Calculated properties

Calculations on CoScH6 in #225 with DFT-r2SCAN yield a net magnetization of 0.00 μB per atom.